Relaxed structures from a DFT study of Ru on Zn's site in MgZnO2 (Pmc21)

They can include metastable forms and reference structures, such as a clean host or a free molecule. Learned potentials proposed many of the starting structures, and made any amorphous part.

A periodic cell (Mg16O32RuZn15, charge +2, net moment 2 μB), relaxed in DD-RSH-CAM with forces of up to 0.27 eV/Å left:
64
Lattice="-6.5291 5.614 5.1527 -6.5291 5.614 -5.1527 -6.5291 -5.614 5.1527" pbc="T T T"
Mg -6.51 4.587 -2.606
Mg -9.785 4.677 -2.552
O -4.907 3.722 -1.964
O -8.157 3.772 -1.983
O -9.772 6.536 -1.955
Mg -6.526 0.95 0
Mg -3.262 0.956 0.006
Zn -8.15 3.749 0.003
Zn -4.903 3.724 0.03
Mg -13.05 6.578 0.008
Mg -9.782 6.579 0.01
Zn -11.438 9.323 -0.017
Mg -13.06 0.929 0.133
Mg -9.762 0.914 0.106
Zn -11.429 3.8 0.092
O -4.897 1.839 0.598
O -8.149 1.863 0.598
O -13.09 4.702 0.577
O -9.78 4.705 0.601
O -6.524 4.715 0.626
O -11.419 7.456 0.605
O -13.065 10.275 0.605
O -11.39 1.875 0.846
Mg -9.803 -1.116 2.52
Zn -14.76 1.918 2.548
Zn -8.057 1.895 2.539
Mg -13.175 4.734 2.517
Mg -9.763 4.73 2.539
Mg -6.542 -0.951 2.61
Zn -4.889 1.857 2.579
Mg -16.357 4.659 2.615
Mg -6.542 4.66 2.607
Zn -14.703 7.503 2.595
Zn -11.44 7.457 2.591
Ru -11.32 1.927 2.898
O -11.523 3.805 3.04
O -9.834 0.776 3.074
O -12.967 0.937 3.073
O -8.155 -1.888 3.165
O -4.895 -1.862 3.208
O -6.532 0.913 3.198
O -8.212 3.736 3.165
O -4.923 3.738 3.161
O -14.708 3.757 3.172
O -13.088 6.542 3.188
O -9.786 6.538 3.192
O -16.338 6.539 3.251
O -11.376 1.893 4.951
Zn -8.184 -1.884 5.146
Mg -13.086 0.91 5.103
Mg -9.713 0.867 5.123
Zn -14.679 3.727 5.157
Zn -8.178 3.734 5.166
Zn -11.437 3.857 5.188
O -14.646 1.84 5.746
O -8.179 1.844 5.745
O -16.327 4.646 5.738
O -8.162 -3.758 5.753
O -9.803 -0.927 5.794
O -13.06 4.691 5.783
O -9.806 4.693 5.77
Zn -14.67 1.85 7.748
Zn -11.425 1.875 8.127
O -13.035 0.915 8.421

A periodic cell (Mg16O32RuZn15, charge -2), relaxed in DD-RSH-CAM with forces of up to 0.23 eV/Å left:
64
Lattice="-6.5291 5.614 5.1527 -6.5291 5.614 -5.1527 -6.5291 -5.614 5.1527" pbc="T T T"
Mg -6.452 4.697 -2.56
O -4.937 3.514 -2.093
O -8.147 3.794 -2.031
O -9.851 6.571 -2.014
Mg -3.259 0.958 -0.059
Zn -4.819 3.839 -0.1
Mg -9.736 6.586 -0.053
Mg -6.483 0.967 -0.045
Zn -11.4 3.822 0.022
Zn -8.09 3.795 -0.035
Zn -11.433 9.341 0.012
Mg -13.028 0.988 0.101
Mg -9.771 1.006 0.142
O -8.068 1.919 0.462
O -4.864 1.899 0.537
O -11.419 7.422 0.504
O -11.42 1.974 0.565
O -13.076 4.739 0.558
O -9.732 4.74 0.56
O -6.464 4.737 0.591
O -13.034 10.314 0.613
Mg -3.255 -0.909 2.542
Zn -14.75 1.908 2.531
Zn -8.416 1.904 2.536
Zn -4.959 1.907 2.527
Mg -13.061 4.611 2.522
Mg -9.735 4.594 2.527
Zn -11.424 7.317 2.494
Mg -9.887 -1.006 2.566
Mg -6.551 -0.889 2.552
Mg -6.476 4.732 2.562
Zn -14.677 7.499 2.633
Ru -11.046 1.652 2.687
Mg -16.308 4.69 2.697
O -8.186 -1.84 3.134
O -13.224 0.944 3.092
O -6.607 0.983 3.121
O -11.407 3.805 3.068
O -13.071 6.459 3.144
O -9.748 6.482 3.129
O -4.903 -1.758 3.178
O -14.682 3.766 3.19
O -8.062 3.837 3.159
O -4.893 3.774 3.181
O -16.321 6.568 3.264
O -10.856 0.179 3.833
Mg -12.896 0.958 5.013
Zn -8.166 -1.849 5.136
Mg -6.569 0.977 5.083
Zn -11.391 3.737 5.064
Zn -8.142 3.749 5.127
Zn -14.64 3.74 5.169
Mg -9.843 0.928 5.308
O -8.184 -3.733 5.687
O -14.615 1.846 5.718
O -16.309 4.659 5.733
O -13.018 4.716 5.736
O -9.778 4.717 5.724
O -8.172 1.865 5.774
O -9.719 -0.955 5.921
O -11.423 1.955 5.886
Zn -14.65 1.853 7.711
Zn -11.421 1.945 7.844
O -13.032 0.959 8.41

A periodic cell (Mg16O32RuZn15, charge -2, net moment 2 μB), relaxed in DD-RSH-CAM:
64
Lattice="-6.5291 5.614 5.1527 -6.5291 5.614 -5.1527 -6.5291 -5.614 5.1527" pbc="T T T"
Mg -6.492 4.674 -2.592
O -4.946 3.564 -2.092
O -8.166 3.791 -2.036
O -9.849 6.577 -2.005
Mg -6.466 0.977 -0.058
Mg -3.254 0.969 -0.054
Zn -4.814 3.87 -0.104
Zn -11.404 3.835 0.008
Zn -8.095 3.819 -0.042
Mg -9.732 6.586 -0.043
Zn -11.436 9.331 0.016
Mg -13.056 0.959 0.056
Mg -9.738 0.971 0.071
O -11.423 1.943 0.431
O -8.056 1.931 0.401
O -4.859 1.904 0.535
O -11.42 7.418 0.514
O -13.069 4.731 0.578
O -9.746 4.738 0.58
O -6.466 4.744 0.587
O -13.052 10.295 0.59
Mg -3.262 -0.9 2.548
Ru -10.982 1.55 2.485
Zn -14.726 1.891 2.539
Zn -8.362 1.882 2.454
Zn -4.956 1.905 2.523
Zn -11.418 7.354 2.505
Mg -9.883 -0.964 2.587
Mg -6.568 -0.886 2.566
Mg -13.06 4.626 2.553
Mg -9.771 4.612 2.558
Mg -6.5 4.712 2.553
Zn -14.676 7.503 2.631
Mg -16.311 4.644 2.723
O -8.193 -1.838 3.149
O -13.2 0.906 3.073
O -6.61 0.984 3.134
O -8.099 3.801 3.143
O -13.067 6.489 3.136
O -9.749 6.509 3.133
O -4.912 -1.745 3.176
O -14.67 3.747 3.203
O -4.916 3.762 3.188
O -11.43 3.876 3.192
O -16.319 6.545 3.208
O -10.751 0.27 3.923
Mg -12.843 0.962 4.987
Mg -6.572 0.974 5.101
Zn -8.162 3.742 5.115
Zn -11.411 3.77 5.132
Zn -8.164 -1.854 5.152
Zn -14.632 3.726 5.178
Mg -9.866 0.91 5.455
O -8.173 -3.739 5.694
O -14.596 1.834 5.706
O -16.307 4.634 5.715
O -9.767 4.735 5.742
O -8.184 1.864 5.766
O -13.045 4.747 5.765
O -11.434 1.987 5.93
O -9.719 -0.999 5.96
Zn -14.653 1.864 7.692
Zn -11.443 1.945 7.883
O -13.057 0.938 8.39

A periodic cell (Mg16O32RuZn15, charge +1, net moment 3 μB), relaxed in DD-RSH-CAM:
64
Lattice="-6.5291 5.614 5.1527 -6.5291 5.614 -5.1527 -6.5291 -5.614 5.1527" pbc="T T T"
Mg -6.548 4.569 -2.602
Mg -9.791 4.673 -2.548
O -8.186 3.728 -1.981
O -4.899 3.741 -1.973
O -9.818 6.531 -1.953
Mg -6.525 0.95 0.002
Mg -3.267 0.952 0.002
Zn -8.145 3.741 0.003
Zn -4.898 3.742 0.02
Mg -13.054 6.581 0.007
Mg -9.794 6.582 0.008
Zn -11.427 9.332 -0.007
Mg -13.077 0.927 0.146
Mg -9.767 0.926 0.135
Zn -11.424 3.79 0.1
O -8.138 1.864 0.591
O -4.897 1.851 0.583
O -13.081 4.708 0.588
O -9.771 4.71 0.592
O -6.523 4.707 0.636
O -11.425 7.461 0.609
O -13.065 10.264 0.599
O -11.417 1.872 0.8
Mg -9.778 -1.057 2.545
Mg -13.127 4.725 2.538
Mg -9.736 4.723 2.542
Mg -6.532 -0.943 2.605
Zn -14.759 1.879 2.562
Zn -8.089 1.88 2.56
Zn -4.897 1.869 2.57
Mg -16.334 4.662 2.608
Mg -6.522 4.664 2.61
Zn -14.713 7.475 2.594
Zn -11.427 7.467 2.595
Ru -11.403 1.928 2.881
O -13.184 0.811 3.1
O -9.67 0.8 3.097
O -11.437 3.922 3.072
O -8.138 -1.888 3.17
O -4.897 -1.871 3.211
O -6.507 0.916 3.199
O -4.9 3.749 3.164
O -14.691 3.754 3.167
O -8.168 3.753 3.167
O -13.081 6.548 3.191
O -9.774 6.548 3.191
O -16.343 6.528 3.268
O -11.419 1.864 4.947
Mg -13.128 0.89 5.062
Mg -9.717 0.886 5.069
Zn -11.426 3.845 5.13
Zn -8.178 -1.876 5.154
Zn -14.671 3.727 5.155
Zn -8.18 3.729 5.156
O -8.182 -3.75 5.744
O -16.316 4.65 5.748
O -9.8 -0.91 5.788
O -14.664 1.844 5.753
O -8.182 1.843 5.751
O -13.048 4.691 5.78
O -9.805 4.692 5.779
Zn -14.666 1.857 7.748
Zn -11.426 1.867 8.118
O -13.037 0.914 8.428

A periodic cell (Mg16O32RuZn15, charge +3, net moment 3 μB), relaxed in DD-RSH-CAM with forces of up to 0.17 eV/Å left:
64
Lattice="-6.5291 5.614 5.1527 -6.5291 5.614 -5.1527 -6.5291 -5.614 5.1527" pbc="T T T"
Mg -6.509 4.514 -2.632
Mg -9.781 4.68 -2.567
O -4.904 3.717 -1.961
O -8.162 3.769 -1.992
O -9.777 6.532 -1.955
Mg -6.522 0.96 -0.009
Mg -3.272 0.963 -0.006
Zn -4.9 3.72 0.031
Zn -8.145 3.753 -0.012
Zn -11.431 3.905 0.046
Mg -13.059 6.596 0.01
Mg -9.782 6.596 0.01
Zn -11.432 9.32 -0.031
Mg -13.106 0.906 0.101
Mg -9.728 0.896 0.097
O -4.898 1.841 0.6
O -8.148 1.87 0.593
O -13.094 4.711 0.576
O -9.774 4.713 0.593
O -6.522 4.724 0.616
O -11.422 7.459 0.6
O -13.064 10.276 0.597
O -11.386 1.874 0.95
Mg -9.808 -1.141 2.509
Zn -8.01 1.929 2.519
Zn -14.846 1.964 2.517
Mg -13.19 4.749 2.51
Mg -9.73 4.741 2.524
Mg -6.548 -0.943 2.594
Zn -4.897 1.859 2.578
Mg -6.53 4.666 2.598
Zn -14.709 7.497 2.59
Zn -11.435 7.453 2.582
Ru -11.378 1.899 2.86
O -9.88 0.793 3.046
O -12.926 0.93 3.042
O -11.513 3.779 3.003
O -8.156 -1.877 3.159
O -4.896 -1.854 3.201
O -6.537 0.911 3.2
O -8.199 3.745 3.158
O -4.917 3.742 3.151
O -14.71 3.767 3.166
O -13.086 6.546 3.183
O -9.782 6.538 3.185
O -16.349 6.55 3.261
O -11.382 1.912 4.853
Zn -8.187 -1.873 5.134
Mg -13.089 0.912 5.133
Mg -9.713 0.871 5.119
Zn -14.683 3.73 5.15
Zn -8.179 3.732 5.154
Zn -11.437 3.886 5.193
O -8.166 -3.752 5.746
O -14.638 1.846 5.738
O -8.195 1.85 5.74
O -16.326 4.649 5.737
O -9.805 -0.914 5.782
O -13.061 4.694 5.766
O -9.806 4.695 5.755
Zn -14.676 1.862 7.741
Mg -9.833 -0.939 7.759
Zn -11.425 1.888 8.131
O -13.032 0.926 8.414

A periodic cell (Mg16O32RuZn15, charge +1, net moment 3 μB), relaxed in HSE06 with forces of up to 0.18 eV/Å left:
64
Lattice="-6.5291 5.614 5.1527 -6.5291 5.614 -5.1527 -6.5291 -5.614 5.1527" pbc="T T T"
Mg -6.544 4.558 -2.606
Mg -9.79 4.667 -2.551
O -8.186 3.726 -1.976
O -4.899 3.734 -1.963
O -9.818 6.531 -1.959
Mg -6.523 0.958 0
Mg -3.268 0.959 0
Zn -8.143 3.74 0.003
Zn -4.898 3.74 0.024
Mg -13.054 6.589 0.006
Mg -9.793 6.59 0.007
Zn -11.427 9.329 -0.006
Mg -13.07 0.936 0.143
Mg -9.773 0.933 0.13
Zn -11.424 3.786 0.091
O -8.139 1.868 0.594
O -4.897 1.856 0.591
O -13.08 4.706 0.575
O -9.771 4.708 0.58
O -6.523 4.703 0.636
O -11.424 7.464 0.619
O -13.063 10.265 0.589
O -11.416 1.877 0.787
Mg -9.781 -1.069 2.542
Mg -13.13 4.72 2.532
Mg -9.736 4.716 2.537
Mg -6.534 -0.948 2.601
Zn -14.76 1.885 2.563
Zn -8.09 1.886 2.562
Zn -4.898 1.87 2.572
Mg -16.335 4.651 2.61
Mg -6.524 4.654 2.61
Zn -14.716 7.478 2.594
Zn -11.427 7.465 2.6
Ru -11.405 1.933 2.883
O -13.189 0.809 3.092
O -9.666 0.797 3.09
O -11.439 3.932 3.082
O -8.137 -1.891 3.175
O -4.897 -1.868 3.205
O -6.508 0.917 3.193
O -4.901 3.743 3.171
O -14.689 3.752 3.174
O -8.171 3.751 3.175
O -9.771 6.549 3.185
O -13.084 6.551 3.185
O -16.342 6.525 3.258
O -11.416 1.865 4.985
Mg -13.126 0.894 5.067
Mg -9.715 0.889 5.075
Zn -11.426 3.845 5.142
Zn -8.18 -1.877 5.153
Zn -14.672 3.724 5.157
Zn -8.179 3.726 5.158
O -8.181 -3.746 5.747
O -16.317 4.65 5.739
O -9.799 -0.915 5.789
O -14.665 1.847 5.762
O -8.18 1.848 5.76
O -13.053 4.692 5.774
O -9.799 4.694 5.773
Zn -14.663 1.858 7.749
Zn -11.426 1.87 8.119
O -13.037 0.911 8.419

A periodic cell (Mg16O32RuZn15, charge +3, atomic moments summing to 0.9 μB), relaxed in r2SCAN with forces of up to 0.27 eV/Å left:
64
Lattice="-6.5291 5.614 5.1527 -6.5291 5.614 -5.1527 -6.5291 -5.614 5.1527" pbc="T T T"
Mg -6.523 4.536 -2.641
Mg -9.772 4.668 -2.554
O -8.158 3.754 -1.988
O -4.899 3.753 -1.962
O -9.792 6.525 -1.953
Mg -6.519 0.958 -0.017
Mg -3.277 0.958 -0.017
Zn -8.142 3.745 -0.015
Zn -4.899 3.73 0.027
Zn -11.428 3.808 0.03
Mg -13.052 6.591 0.013
Mg -9.803 6.591 0.013
Zn -11.431 9.334 -0.028
Mg -13.083 0.943 0.078
Mg -9.772 0.942 0.079
O -4.898 1.847 0.598
O -8.149 1.865 0.585
O -13.07 4.692 0.57
O -9.787 4.692 0.57
O -6.528 4.702 0.626
O -11.427 7.478 0.608
O -13.057 10.294 0.578
O -11.428 1.861 0.828
Mg -9.804 -1.078 2.511
Zn -14.866 1.948 2.509
Zn -7.988 1.948 2.509
Mg -13.156 4.727 2.509
Mg -9.699 4.727 2.509
Mg -6.554 -0.946 2.598
Zn -4.898 1.863 2.572
Mg -16.34 4.659 2.604
Mg -6.515 4.66 2.603
Zn -14.69 7.49 2.588
Zn -11.427 7.483 2.583
Ru -11.427 1.899 2.875
O -11.427 3.707 2.986
O -13.001 0.916 3.07
O -9.852 0.917 3.069
O -8.168 -1.86 3.164
O -4.899 -1.864 3.157
O -6.533 0.911 3.199
O -14.679 3.748 3.168
O -8.175 3.748 3.168
O -4.899 3.735 3.155
O -16.333 6.543 3.222
O -13.061 6.531 3.173
O -9.793 6.531 3.173
O -11.427 1.888 4.999
Zn -8.185 -1.87 5.137
Mg -13.126 0.909 5.158
Mg -9.728 0.908 5.158
Zn -14.697 3.738 5.156
Zn -8.16 3.738 5.156
Zn -11.428 3.812 5.354
O -8.177 -3.749 5.739
O -16.33 4.679 5.73
O -9.798 -0.912 5.779
O -14.681 1.861 5.751
O -8.173 1.861 5.751
O -13.063 4.69 5.762
O -9.793 4.69 5.762
Zn -14.693 1.877 7.74
Zn -11.426 1.868 8.075
O -13.049 0.93 8.374
